Fe5 Ni1 Pt4 (Pmmm, no. 47), +2.4% biaxial strain in the (001) plane by HSE06 → computed energy gap 0.00 eV
S6 Ta1 W2 (Cm, no. 8), +1.6% uniaxial strain along [010], other dimensions held by GAM → N(E) within ~0.2 eV of E_F 0.293 states/eV per atom
Ba1 In4 Sb2 (C2/m, no. 12), +1.5% shear strain between [001] and [010] by r2SCAN → N(E) within ~0.2 eV of E_F 0.260 states/eV per atom
Co5Ni3Pt2 (Amm2) by r2SCAN → N(E) within ~0.2 eV of E_F 0.897 states/eV per atom, spin polarization near the Fermi level -67.62 %, highest spin magnetic moment among all atomic sites 2.012 μB